Computed values

According to rev-vdW-DF2, Mo((CH3)3CN)2(N(CH3)2)2 adsorbed on Mo(110) precovered with 4.6 O per nm² (1.75 nm² cell) has a net Bader charge of the adsorbate of -1.35 e, a ΔWF on adsorption of -1.22 eV and a wavenumber of the stiffest harmonic adsorbate mode of 3090 cm⁻¹.